Calculated properties

According to DFT (r2SCAN), a neutral Ta-on-Ru antisite in Ta2RuAl3 in P63/mmc (36-atom cell) has a density of states within about 0.4 eV of the Fermi energy of 0.604 states/eV per atom. According to DFT (LDA), neutral H at an interstitial site ($\mathrm{H_{i}}$) in Y$_{6}$As$_{5}$Bi in C2/m, #12 (periodic cell with 36 atoms) has a density of states within about 0.4 eV of the Fermi energy of 0.155 states/eV per atom. According to PBEsol+SOC, GdCd2 in P6/mmm has a density of states within about 0.4 eV of the Fermi energy of 1.419 states/eV per atom, a largest on-site spin moment of 6.852 Bohr magnetons and a maximum absolute local orbital moment of 0.096 Bohr magnetons. At the hybrid DFT (HSE06) level, Ga incorporated on the Zn sublattice ($\mathrm{Ga_{Zn}}$) in LaIrZn in P31m, #157 (1 out of 9) shows a density of states within about 0.4 eV of the Fermi energy of 0.399 states/eV per atom. According to r2SCAN+rVV10, a neutral vanadium vacancy ($\mathrm{Vac_{V}}$) (4-fold site) in V$_{3}$Mn$_{2}$Al$_{2}$ in R$\bar{3}$m, #166 (periodic cell with 28 atoms) (remark: doubtful) has a density of states within about 0.4 eV of the Fermi energy of 0.586 states/eV per atom and a largest on-site spin moment of 3.293 Bohr magnetons. According to SG4, Hg incorporated on the Zn sublattice ($\mathrm{Hg_{Zn}}$) (site 3 of 3) in SrCa$_{2}$Zn$_{9}$ in C2/m, #12 (1 out of 27) has a density of states within about 0.4 eV of the Fermi energy of 0.428 states/eV per atom. At the DFT (r2SCAN) level, NbIrCo$_{2}$ in P4/mmm, #123 shows a density of states within about 0.4 eV of the Fermi energy of 0.738 states/eV per atom. At the optB88-vdW level, MgZr$_{2}$As$_{2}$ in P4/mbm, #127 shows a density of states within about 0.4 eV of the Fermi energy of 0.540 states/eV per atom.